First-principles data

Formula; Symmetry; Functional; Result
LiCrVTe₃; #148; r2SCAN+rVV10; net magnetization 1.00 μB/atom
Ti₂VSi₄Sb₂; #63; DFT-PBE; "mass density 5.68 g/cm³; E_coh 4.84 eV per atom; Fermi-level density of states 0.32 per eV per atom"
La5Pb3Se; P63/mcm; DFT-r2SCAN; "largest atom-resolved magnetic moment 0.19 μB; spontaneous magnetization 0.04 T; absolute DOS spin polarization at EF 80 %; energy change from FM to the most stable non-FM ordering 13 meV per magnetic atom"
BaU2S4; I-42d; DFT-PBE; "largest atom-resolved magnetic moment 2.44 μB; spontaneous magnetization 0.43 T; absolute DOS spin polarization at EF 100 %; energy change from FM to the most stable non-FM ordering 77 meV per magnetic atom"